DFT results

1. Al(N(CH3)2)(CH3) adsorbed on Al-terminated D0₂₃-ZrAl3(110): rev-vdW-DF2 shortest adsorbate-to-substrate Al–Zr bond distance 2.84 angstrom, shortest bond from adsorbate Al to surface Al 2.86 angstrom, shortest adsorbate-to-substrate N–Al bond distance 2.00 angstrom, Al–C bond length in the adsorbate 1.98 angstrom, Al–N bond length in the adsorbate 2.00 angstrom, C–N bond length in the adsorbate 1.48 angstrom